With HSE06, we obtain for a (110)-oriented surface of monoclinic fergusonite LuNbO$_4$ (thickness t = 9.3 Å) a CBM depth below vacuum of 1.4 eV.

Calculations on a (100)-oriented surface of RbCaSb in P4/nmm, No. 129 (thickness t = 10.7 Å) with r²SCAN yield a CBM depth below vacuum of 1.9 eV.

With HISS+SOC, we obtain for the (010) surface of Ga3Al2PAs4 in Cm (6.0 Å film) a CBM depth below vacuum of 4.8 eV.

With PBEsol, we obtain for the (11-20) surface of InNiO3 in R3c (5.2 Å film) a CBM depth below vacuum of 5.8 eV.

Calculations on a (100)-oriented surface of Pb$_2$AuI$_7$ in P$\bar{1}$, No. 2 (thickness t = 12.9 Å) with PBEsol+D3(BJ) yield a CBM depth below vacuum of 4.8 eV.

Calculations on a (100)-oriented surface of SrSn$_2$Te$_3$ in Immm, No. 71 (thickness t = 9.1 Å) with LDA yield a CBM depth below vacuum of 3.4 eV.

Calculations on a (11-20) film of BaMoF$_6$ (thickness t ≈ 11 Å (ordered-cell indices), Br substitution at the outermost F sites) with HISS yield a CBM depth below vacuum of 6.8 eV.

Calculations on the (100) surface of Ge9C in Imm2 (7.7 Å film) with vdW-DF2 yield a CBM depth below vacuum of 4.8 eV.

Experimentally, CuInS2 (chalcopyrite, I-42d) has an electron affinity of 4.04 eV. With LDA, we obtain for a (010)-oriented surface of CuInS$_2$ in Pna2$_1$, No. 33 (thickness t = 11.6 Å) a CBM depth below vacuum of 4.5 eV.

With HSE06, we obtain for a sheet of Mo2SeS3 (remark: doubtful) a CBM depth below vacuum of 4.2 eV.

With HISS, we obtain for a (010)-oriented surface of CsTlCu$_2$Cl$_4$ in I222, No. 23 (thickness t = 11.9 Å) a CBM depth below vacuum of 2.4 eV.

With HISS, we obtain for a (100)-oriented surface of Na$_2$PtS$_2$ in Cmc2$_1$, No. 36 (thickness t = 3.6 Å) a CBM depth below vacuum of 2.6 eV.

Calculations on a sheet of ordered InTe$_{0.5}$Se$_{0.5}$ in Cm, No. 8 (2 ML) with rVV10 (remark: doubtful) yield a CBM depth below vacuum of 4.5 eV.

Calculations on a (110)-oriented surface of ThNiPb in F$\bar{4}$3m, No. 216 (thickness t = 13.9 Å) with HSEsol+SOC yield a CBM depth below vacuum of 3.4 eV.

Calculations on a sheet of InGa5TeSe5 with r²SCAN (remark: doubtful) yield a CBM depth below vacuum of 3.8 eV.

With HSE06, we obtain for a (010)-oriented surface of Ga$_4$BNP$_4$ in Cm, No. 8 (thickness t = 3.6 Å) a CBM depth below vacuum of 3.4 eV.

With r²SCAN, we obtain for the (100) surface of SrZn2P2 in I4/mmm (11.7 Å film) a CBM depth below vacuum of 3.4 eV.

Calculations on trigonal RbK3Na2As2(11-20) surface in P3m1 (d_slab = 13.3 Å) with PBEsol yield a CBM depth below vacuum of 2.7 eV.

With HSE06, we obtain for a (11$\bar{2}$0)-oriented surface of ordered In$_{0.25}$Al$_{0.75}$As in P3m1, No. 156 (thickness t = 4.1 Å) a CBM depth below vacuum of 3.4 eV.

With MS2, we obtain for the (001) surface of YScN2 in I41/amd (7.0 Å film) a CBM depth below vacuum of 2.7 eV.

With HISS, we obtain for a neutral tin vacancy (V$_{\mathrm{Sn}}$) (next to 4 S and 2 Se) in a sheet of SnSSe (supercell of 24 atoms) a CBM depth below vacuum of 5.1 eV.

With r²SCAN, we obtain for a (11$\bar{2}$0)-oriented surface of ZnInPS in R3m, No. 160 (thickness t = 4.0 Å) a CBM depth below vacuum of 3.3 eV.

Calculations on a sheet of ZrS2Br2 in P-1 (2 layers) with rVV10 yield a CBM depth below vacuum of 4.7 eV.

Calculations on a (110) film of InP (thickness: approx. 10 Å) with PBEsol yield a CBM depth below vacuum of 4.2 eV.